Simulation summary

LDA gives Cd substituting for In in InGa5S6 (P3m1) (1 in 4) (remark: doubtful: it includes the strain energy of another functional's geometry) a substitution energy of 1.23 eV. HSE12s gives CaMg5P4 (P-3m1) a computed band-gap energy of 1.89 eV. PBEsol predicts that Ca2AuGe2 (C2/m) has a volume per atom of 22.0 Å³/atom. r²SCAN gives the (100) facet of CdZn2STe2 (Imm2) (12.6 Å film) a specific surface energy of 0.26 J/m².